Calculated properties

r2SCAN gives Cs2Zr9C6Bi2Te2 (R-3) a formation energy of -0.91 eV/atom.
r²SCAN+rVV10 gives CsRbSc2O4 (P-6m2) a formation energy of -2.94 eV/atom.
HSE06 predicts that olivine-type CaYGaO4 has a formation energy of -2.92 eV/atom.
r2SCAN gives ReAlSi (I4mm) a formation energy of -0.51 eV/atom.
r²SCAN+rVV10 gives Rb3Zr2I6Br (C2/c) a formation energy of -1.38 eV/atom.
HSE06 gives Cu2HgGeTeS3 (Cm) a formation energy of -0.34 eV/atom.
r²SCAN+rVV10 predicts that Pd2(SeO3)(TeO3) (Pm) has a formation energy of -0.78 eV/atom.
r2SCAN gives Ca4MgIr2ICl (I4/mcm) a formation energy of -0.99 eV/atom.
r2SCAN predicts that MoIn15Al16Sb32 (P-42m) has a formation energy of -0.21 eV/atom.
r²SCAN+rVV10 gives In4GaAs5 (I-4) a formation energy of -0.37 eV/atom.
r2SCAN predicts that Zr4Co2As5 (P-3m1) has a formation energy of -0.90 eV/atom.
r2SCAN gives BiVO4 (bismuth vanadium tetraoxide) (P-43m) a formation energy of -2.00 eV/atom.
r²SCAN+rVV10 gives Li7MgSi8O7N9 (P1) a formation energy of -1.97 eV/atom.
r2SCAN gives BaPt2O4 (P-1) (spin polarization neglected) a formation energy of -1.42 eV/atom.
r²SCAN+rVV10 gives CsSc4SiTe4 (R-3m) a formation energy of -1.29 eV/atom.
LDA gives Ir2Pt2Cu (P-3m1) a formation energy of 0.02 eV/atom.
r2SCAN gives Zn2Mn2GaRhO8 (P43212) a formation energy of -1.76 eV/atom.
r2SCAN predicts that TaNb3O6 (R-3) has a formation energy of -2.64 eV/atom.
r2SCAN gives LaFeGe2O7 (C2) a formation energy of -2.22 eV/atom.
r²SCAN+rVV10 predicts that La2BiN (R-3m) has a formation energy of -1.22 eV/atom.
r²SCAN+rVV10 predicts that Mg8Hg6AlRuTe16 (Cm) has a formation energy of -0.54 eV/atom.
r2SCAN gives TiTaO4 (I41md) a formation energy of -3.15 eV/atom.
r²SCAN+rVV10 predicts that YZrGe2 (P21/m) has a formation energy of -0.94 eV/atom.
r²SCANh predicts that BaNb2O6 (C2/m) has a formation energy of -3.10 eV/atom.